r²SCAN gives the (150) surface of RaTl (space group Cmcm) a surface energy of 0.41 J/m^2.

r²SCAN gives the (112) surface of Be2SnGeP4 (space group I-4) (remark: may be polar) a surface energy of 1.12 J/m^2.

r²SCAN predicts that the rhombohedral Ca2Zr7O16 (2-1-13) surface (space group No. 148) has a surface energy of 0.96 J/m^2.

r²SCAN predicts that the cubic SnSe (210) surface (space group No. 198) has a surface energy of 0.21 J/m^2.

PBEsol predicts that the (100) surface of LaO (space group Fm-3m) has a surface energy of 0.90 J/m^2.

r²SCAN gives the rhombohedral Sc3GaO6 (11-23) surface (space group No. 148) a surface energy of 1.45 J/m^2.

r²SCAN gives the tetragonal Be2ZrGeN4 (114) surface (space group No. 121) (remark: may be polar) a surface energy of 1.97 J/m^2.

r²SCAN gives the orthorhombic CuScS2 (101) surface (space group No. 62) a surface energy of 0.56 J/m^2.